DFT results

At the PBEsol level, Ba2SrFe2SnO9 (P-3m1, trigonal) shows a bulk modulus B of 153 GPa.